With B2GP-PLYP-D3(BJ)//ωB97X-D3(BJ), we obtain for the gas-phase dissociative electron attachment e⁻ + Hf(MeCp)2Me → Hf(MeCp)2⁻ + CH3 (remark: not checked against measurements) a thermochemical threshold energy at 0 K of 3.07 eV. Calculations on the gas-phase dissociative ionization e⁻ + BMe2(OH2) → BMe2 + H2O⁺ + 2 e⁻ with CCSD(T)//ωB97X-D3(BJ) (remark: not checked against measurements) yield a thermochemical threshold energy at 0 K of 12.73 eV.